First-principles data

PBE predicts that AgAl5S8 (silver aluminum sulfide) [#216] (at 9 GPa) has a volume of 17.3 Å³ per atom. PBE predicts that the Ru-Rh-Co compound RuRhCo2 [#12] has a volume of 12.5 Å³ per atom. PBE predicts that Sc6YN7 [Immm] has a volume of 12.0 Å³ per atom. PBEsol gives PdCoOTe [#160] a volume of 15.6 Å³ per atom.